r2SCAN run on inverse spinel Mg2SnO4 (Imma) finished: lowest optical phonon at the zone centre (negative if imaginary) = 122.8 cm⁻¹, mean electronic relative permittivity = 3.242, long-wavelength refractive index (mean over directions) = 1.800
r2SCAN run on Al3NiCo2 (C2/m), -4.5% biaxial strain parallel to (001), zero out-of-plane strain finished: lowest optical phonon at the zone centre (negative if imaginary) = 204.3 cm⁻¹
HSE06 run on CrVMoTaC2 (P4mm), uniaxial strain ε = -2% along [110] finished: lowest optical phonon at the zone centre (negative if imaginary) = 148.3 cm⁻¹
PBEsol run on Cu2ScInO2Te2 (P4mm), external pressure of 5 GPa finished: lowest optical phonon at the zone centre (negative if imaginary) = 57.84 cm⁻¹
PBEsol run on Al3WTi2 (P-3m1) finished: lowest optical phonon at the zone centre (negative if imaginary) = 136.1 cm⁻¹, resistivity from phonons at 300 K (in the basal plane) = 45.79 μΩ cm, resistivity from phonons at 300 K (along c) = 14.73 μΩ cm, electron-phonon coupling constant λ = 0.251, electrons' mean free path at 300 K = 8.802 nm
PBEsol run on RhSrKH6 (F-43m), biaxially strained by +2% in the (110) plane finished: lowest optical phonon at the zone centre (negative if imaginary) = 109.6 cm⁻¹, mean electronic relative permittivity = 3.685, long-wavelength refractive index (mean over directions) = 1.920
PET-MAD-S 1.6 (machine-learned potential) run on Au2RbCsCl2F4 (Cm) finished: lowest optical phonon at the zone centre (negative if imaginary) = 36.24 cm⁻¹
rVV10 run on SnMgO2 (I4mm), biaxially strained by +1% in the (100) plane finished: lowest optical phonon at the zone centre (negative if imaginary) = 198.7 cm⁻¹
PBEsol run on Al8Y3Ba (P3m1) finished: lowest optical phonon at the zone centre (negative if imaginary) = 95.88 cm⁻¹, resistivity from phonons at 300 K (in the basal plane) = 58.91 μΩ cm, resistivity from phonons at 300 K (along c) = 43.94 μΩ cm, electron-phonon coupling constant λ = 0.457, electrons' mean free path at 300 K = 4.097 nm
PET-OMAD-S+D3(BJ) (machine-learned potential) run on AsTe2 (C2/m), on the lattice of SbTe2 finished: lowest optical phonon at the zone centre (negative if imaginary) = 13.53 cm⁻¹
r2SCAN run on ZrSi2C3 (P3m1) finished: lowest optical phonon at the zone centre (negative if imaginary) = -52.09 cm⁻¹
N12 run on cubic gallium(III) antimonide, applied [001]–[110] shear of +1.2% finished: lowest optical phonon at the zone centre (negative if imaginary) = 216.8 cm⁻¹
PET-OMat-S (machine-learned potential) run on Cu2AgIr (P4/mmm) finished: lowest optical phonon at the zone centre (negative if imaginary) = 83.66 cm⁻¹
r2SCAN run on FeCu2In4 (I4/mmm) (remark: not the ground state) finished: lowest optical phonon at the zone centre (negative if imaginary) = 29.10 cm⁻¹
r2SCAN run on CuMgKS2 (P2/c) finished: lowest optical phonon at the zone centre (negative if imaginary) = 14.48 cm⁻¹, mean electronic relative permittivity = 4.010, long-wavelength refractive index (mean over directions) = 2.002
PBEsol run on ZrHf3N (Pm-3m) finished: lowest optical phonon at the zone centre (negative if imaginary) = 118.3 cm⁻¹, electron-phonon coupling constant λ = 0.444, electrons' mean free path at 300 K = 4.593 nm
SevenNet-0 (machine-learned potential) run on BeCd5S4Se2 (Pmm2) finished: lowest optical phonon at the zone centre (negative if imaginary) = 31.83 cm⁻¹
r2SCAN run on 8H-SiC (P63mc), at 2.5 GPa finished: lowest optical phonon at the zone centre (negative if imaginary) = 115.4 cm⁻¹, mean lattice thermal conductivity at 300 K = 368.0 W/(m K), lattice thermal conductivity across the c axis at 300 K = 415.2 W/(m K), lattice thermal conductivity along the c axis at 300 K = 273.6 W/(m K), mean lattice thermal conductivity at 300 K with a single isotope of each element = 419.6 W/(m K); vs expt.: SiC (4H, P63mc): thermal conductivity 4.9 W/(cm K), or 490 W/(m K) (very high purity, lightly n-type); SiC (4H, P63mc) at ambient pressure: thermal conductivity 345 W/(m K) (single crystal, along c, 300 K, semi-insulating); SiC (6H, P63mc) at ambient pressure: thermal conductivity 4.9 W/(cm K) (in the basal plane, 298 K)
MACE-MPA-0 (machine-learned potential) run on Ni3Mo (R-3m) finished: lowest optical phonon at the zone centre (negative if imaginary) = 73.71 cm⁻¹
r2SCAN run on Cs3FrCl4 (Cmmm) finished: lowest optical phonon at the zone centre (negative if imaginary) = 25.25 cm⁻¹, mean electronic relative permittivity = 2.345, long-wavelength refractive index (mean over directions) = 1.531
r2SCAN run on Cu5Au (P-62m) finished: lowest optical phonon at the zone centre (negative if imaginary) = 92.45 cm⁻¹
PBEsol run on In3AsSb2 (P-4m2) finished: lowest optical phonon at the zone centre (negative if imaginary) = 31.24 cm⁻¹, mean lattice thermal conductivity at 300 K = 8.538 W/(m K), lattice thermal conductivity across the c axis at 300 K = 9.342 W/(m K), lattice thermal conductivity along the c axis at 300 K = 6.932 W/(m K), mean lattice thermal conductivity at 300 K with a single isotope of each element = 8.566 W/(m K)
PET-OMat-S (machine-learned potential) run on In2CuAgTe4 (I-42m), +2% biaxial strain parallel to (001), zero out-of-plane strain finished: lowest optical phonon at the zone centre (negative if imaginary) = 40.00 cm⁻¹
HSE06 run on GaAlSc2N4 (C2/m) finished: lowest optical phonon at the zone centre (negative if imaginary) = 151.9 cm⁻¹